CuSiSb2 (#123) was studied in PW91+SOC (remark: doubtful), where its mean Fermi speed equals 9.462 10⁵ m/s.
WSi2 (tungsten silicide) (#225) was studied in LDA (remark: doubtful), where its mean Fermi speed equals 4.928 10⁵ m/s.
Ge (germanium) (#194) was studied in WC (remark: doubtful), where its mean Fermi speed equals 12.57 10⁵ m/s.
Within PBEsol, VN (vanadium mononitride) (#187) (on the lattice of TaN) is found to have a mean Fermi speed of 2.161 10⁵ m/s.